Calculated properties

hydroxylated anatase TiO<sub>2</sub>(001) at a terminal OH coverage of 4.7 nm⁻², Ti atom (bonded to 4 Cl, and to O of the surface) of intact adsorbed TiCl4, 0.78 nm⁻² coverage
functional: r2SCAN ΔSCF on r2SCAN+rVV10 geometries
remark: its lab check passed, but had no case like this; the real surface's full reconstruction is left out; a bond of the surface opens; less sure, as electrons probably drifted into a level that the hole pulls down; less sure for a transition metal in a compound
Ti 2p3/2 chemical shift referenced to the substrate's own Ti 2p3/2 line: 0.12 eV
final-state contribution to the Ti 2p3/2 core-level shift relative to the substrate peak: 0.22 eV

bare (100) face of TiN, surface Ti atom (bonded to 5 N, and to O of the adsorbate; 0.1 Å above the adsorbate-free surface's top heavy atom; one of 2 alike) beside intact adsorbed SO2, 0.86 nm⁻² coverage
functional: RPBE ΔSCF on r2SCAN+rVV10 geometries
remark: its lab check passed, but had no case like this
Ti 2p3/2 chemical shift referenced to the substrate's own Ti 2p3/2 line: 0.51 eV

clean C54-TiSi<sub>2</sub>(001) slab, surface Ti atom (bonded to 6 Si, and to C of the adsorbate; 0.1 Å below the adsorbate-free surface's top heavy atom; one of 2 alike) beside reacted CF (split into C (on Si and Ti) and F (on Ti)), 0.64 nm⁻² coverage
functional: PBEsol ΔSCF on r2SCAN+rVV10 geometries
remark: its lab check passed, but had no case like this; the thin slab distorts; the surface is metastable, as it has a lower form; other products may be lower
Ti 2p3/2 chemical shift referenced to the substrate's own Ti 2p3/2 line: 0.45 eV

Al<sub>2</sub>O<sub>3</sub>(0001) (α phase, clean surface), Ti atom (bonded to 4 I, and to 3 O of the surface) of intact adsorbed TiI4, 0.73 nm⁻² coverage
functional: r2SCAN ΔSCF on r2SCAN+rVV10 geometries
remark: not checked against measurements; partly dissociated, with a bond stretched by over 18%; at best metastable, as a reacted form is lower; less sure, as electrons probably drifted into a level that the hole pulls down; less sure for a transition metal in a compound
core-level Ti 2p3/2 binding-energy shift (relative to Ti bonded to 4 I in gaseous titanium tetraiodide): -0.70 eV
final-state (screening) part of the Ti 2p3/2 shift (relative to Ti bonded to 4 I in gaseous titanium tetraiodide): -1.29 eV

a-HfO<sub>2</sub> with OH coverage of 6.7 nm⁻², Ti atom (in C9H21O3Ti; bonded to 3 O, and to 2 O of the surface) of the adsorbed product of the step O-H* + Ti(OiPr)4 → O-Ti(OiPr)3* + iPrOH, 0.84 nm⁻² coverage
functional: HSE06 ΔSCF on r2SCAN+rVV10 geometries
remark: not checked against measurements; one small patch, and a learned potential made the glass; the product may have lower forms; less sure for a transition metal in a compound
core-level Ti 2p3/2 binding-energy shift (relative to Ti bonded to 4 O in gaseous Ti(OiPr)4): -0.55 eV